Calculated properties

1. MgPr<sub>2</sub>Si<sub>2</sub> (P4/mbm, #127): r2SCAN meta-GGA enthalpy of formation -0.7 eV/atom
2. Sc<sub>4</sub>Te<sub>3</sub> (Cmmm, #65): r2SCAN meta-GGA modulus of rigidity 31 GPa, Young's modulus (Y) 78 GPa
3. TiZr<sub>5</sub>N<sub>6</sub> (Cmcm, #63): r2SCAN meta-GGA magnetic moment per atom 0.0 Bohr magnetons per atom
4. TaThB<sub>4</sub> (Cmmm, #65), (2 2 1) surface: r2SCAN+rVV10 work function φ 3.6 eV
5. SnHgCuAgS<sub>4</sub> (I-4, #82), (0 0 1) surface: r2SCAN meta-GGA surface energy 0.4 J m⁻²
6. orthorhombic BiSbSe<sub>3</sub> (Pnma, #62), sulfur at an interstitial site: the study of a defect in HSE06 (with r2SCAN+rVV10's lattice and size correction) depth of the defect donor level from the conduction band edge (HSE06 hybrid functional) 1.00 eV, defect acceptor ionization energy E<sub>A</sub> − E<sub>V</sub> calculated with HSE06 1.23 eV, deepest defect energy level above the VBM or below the CBM, whichever is closer (DFT-HSE06) 0.44 eV
7. Zn2Si2SbAs3 (C2), gap: G0W0, wavelength: 589, thickness: 500: r2SCAN with spin-orbit coupling, by independent particles and with the shift to G0W0's gap, where absorption reaches 1 per μm photon energy at which the absorption coefficient reaches 1 μm⁻¹ with spin-orbit coupling 1.65 eV
8. TiScO (P3m1, #156), (01-11) surface: r2SCAN meta-GGA surface energy 1.3 J m⁻²
9. TlPd<sub>7</sub>Ge<sub>2</sub> (I4/mmm, #139), (0 0 1) surface: RPA, on RPBE's structures hydrogen adsorption energy in the random phase approximation -0.43 eV, E<sub>ads</sub>^RPA(CO) -1.12 eV, adsorption energy difference (H minus CO) in the random phase approximation 0.70 eV
10. Sr<sub>3</sub>AuZr<sub>4</sub>As<sub>8</sub>O<sub>32</sub> (P1, #1): DFT (PBEsol) enthalpy of formation -2.0 eV/atom
11. RuTh<sub>2</sub> (C2/m, #12): r2SCAN meta-GGA ρ<sub>calc</sub> 11.87 g/cm³, ΔE vs. competing phases 36 meV per atom, cohesive energy (E<sub>coh</sub>) 6.46 eV/atom, electronic density of states at the Fermi level N(E<sub>F</sub>) 0.93 per eV per atom
12. Ni<sub>2</sub>HgO<sub>4</sub> (I4<sub>1</sub>/amd, #141): r2SCAN+U+rVV10 magnetic moment per atom 0.0 Bohr magnetons per atom